First-principles data

orthorhombic AgMg2AlS4 (space group No. 31); r2SCAN meta-GGA; ε_elec from r2SCAN: 4.40